Calculated properties

Formula; System; Theory; Remark; κ_lat(300 K) at a defect concentration of 1×10²¹ cm⁻³ [W m-1 K-1]
3C-silicon carbide; Ge_C, neutral; PBEsol (partly with r2SCAN force constants) + T-matrix and Boltzmann transport; "the same calculation in r2SCAN missed its lab check; may not be converged in the phonon mesh; rough, as it's largely extrapolated to long waves"; 77.8